Calculated properties

Sn3Nb (space group P4_2/mnm); DFT-PBEsol; density ρ 7.45 g/cm^3; energy above the lowest-energy combination of other phases 39 meV per atom; total DOS at the Fermi energy 0.53 per eV per atom
Ir2Ni (space group Immm); DFT-r2SCAN; K0 330 GPa
Co6WTi (space group P4/mmm); DFT-r2SCAN; density ρ 10.68 g/cm^3; energy above the lowest-energy combination of other phases 94 meV per atom; E_coh per atom 5.13 eV per atom; total DOS at the Fermi energy 0.51 per eV per atom
Y4O6F2 (space group R-3m); DFT-r2SCAN; density ρ 5.07 g/cm^3; energy above the lowest-energy combination of other phases 66 meV per atom; E_coh per atom 6.59 eV per atom
Sc2SiS (space group P6_3/mmc); DFT-PBEsol; atomic volume 18.6 Å³/atom
orthorhombic ZnGeN2; DFT-r2SCAN; density ρ 6.07 g/cm^3; energy above the lowest-energy combination of other phases -229 meV per atom; E_coh per atom 4.07 eV per atom
Sr2SmNbO6 (space group P21/c), (010) surface; DFT-r2SCAN; specific surface energy 1.09 J/m2
GdLiGe30Te24Se8 (space group Cm); r²SCAN+rVV10 (remark: the magnetic order is undecided); largest local moment 7.02 Bohr magnetons; magnetic polarization J 0.05 T; energy gain of the FM state over the most stable alternative spin configuration -0.3 meV per magnetic atom
Al2Cr3O12 (space group R-3); DFT-HSE06; calculated minimum direct band gap 3.73 eV
MoSn30KSe32 (space group P1); r²SCAN+rVV10; shear modulus 18 GPa; Young's modulus 44 GPa
Y3TcO7 (space group C2221); DFT-r2SCAN; formation energy per atom -3.20 eV per atom
Pd16Se7 (space group I-43m), (110) face; DFT-r2SCAN; r²SCAN ΔE_ads(H) -0.44 eV; DFT-r2SCAN CH3 adsorption energy 0.80 eV; atomic hydrogen adsorption energy minus CH3 adsorption energy from the r²SCAN meta-GGA -1.24 eV
Y4O4TeF2 (space group I4/mmm); DFT-r2SCAN; formation energy per atom -3.76 eV per atom
TaHf3ScC5 (space group R-3m); DFT-r2SCAN; K0 238 GPa
Cu2BiSbS4 (space group Pm); r²SCAN+D4; net magnetic moment μ 0.00 μB/atom
Sr2Ru2O9 (space group P-1); DFT-r2SCAN (remark: the magnetic order is undecided); largest local moment 0.80 Bohr magnetons; magnetic polarization J 0.03 T; magnitude of the spin polarisation P at the Fermi energy 5 %; energy gain of the FM state over the most stable alternative spin configuration -10 meV per magnetic atom